{"compound": "monoclinic YAlTaNbO8", "space_group": "P2, no. 3", "method": "DFT-PBE", "a-axis length [Å]": 4.825, "unit-cell parameter b [Å]": 5.730, "cell length c [Å]": 5.106, "ρ_calc [g/cm3]": 6.091, "mean distance to the closest neighbouring atom [Å]": 1.941, "∠(a, c) of the conventional cell [deg]": 91.10}